Simulation summary

H7Mg2Sm (P41212) by r2SCAN => average net Bader charge per Sm atom 1.89 e, average net Bader charge per Mg atom 1.69 e, average net Bader charge per H atom -0.75 e
CdF6ScTl (Imma) by r2SCAN => average net Bader charge per Tl atom 0.91 e, average net Bader charge per Cd atom 1.52 e, average net Bader charge per Sc atom 2.25 e, average net Bader charge per F atom -0.78 e